{"compound": "Zn3In2S6", "space_group": "R3", "method": "MPB, on r2SCAN+rVV10 with the gap of HSE06", "minimum wavelength for anomalous GVD in a waveguide [nm]": 735}
{"compound": "CaGe4O9", "space_group": "P321, trigonal", "method": "MPB, on r2SCAN with the gap of HSE06", "minimum wavelength for anomalous GVD in a waveguide [nm]": 621}
{"compound": "CuAsS2", "space_group": "Pnma, orthorhombic", "method": "MPB, on r2SCAN with the gap of HSE06", "minimum wavelength for anomalous GVD in a waveguide [nm]": 1027}
{"compound": "Sr3Ga4O9", "space_group": "P-1, triclinic", "method": "MPB, on r2SCAN with the gap of HSE06", "minimum wavelength for anomalous GVD in a waveguide [nm]": 689}
{"compound": "Sr3SiO5", "space_group": "P4/ncc", "method": "MPB, on r2SCAN with the gap of HSE06", "minimum wavelength for anomalous GVD in a waveguide [nm]": 602}
{"compound": "CaPbTe2", "space_group": "P4/mmm, tetragonal", "method": "MPB, on r2SCAN+rVV10 with the gap of HSE06", "remark": "the shortest wavelength that was tried", "minimum wavelength for anomalous GVD in a waveguide [nm]": 989}
{"compound": "Ta3N5", "space_group": "Cmcm", "method": "MPB, on r2SCAN with the gap of HSE06", "minimum wavelength for anomalous GVD in a waveguide [nm]": 667}
{"compound": "ilmenite NaBiO3", "space_group": "R-3, rhombohedral", "method": "MPB, on r2SCAN with the gap of HSE06", "minimum wavelength for anomalous GVD in a waveguide [nm]": 840}
{"compound": "Sb2TeSe2", "space_group": "R3m", "method": "MPB, on r2SCAN+rVV10 with the gap of HSE06", "remark": "the shortest wavelength that was tried", "minimum wavelength for anomalous GVD in a waveguide [nm]": 2151}
{"compound": "LiLa2TaO6", "space_group": "P21/c", "system": "gap: G0W0", "method": "MPB, on r2SCAN with the gap of G₀W₀@r2SCAN", "minimum wavelength for anomalous GVD in a waveguide [nm]": 523}
{"compound": "PbSi3O8", "space_group": "P3_221, trigonal", "method": "MPB, on r2SCAN with the gap of HSE06", "minimum wavelength for anomalous GVD in a waveguide [nm]": 902}
{"compound": "Sc2Ti2O7", "space_group": "C2/m, monoclinic", "method": "MPB, on r2SCAN with the gap of HSE06", "minimum wavelength for anomalous GVD in a waveguide [nm]": 652}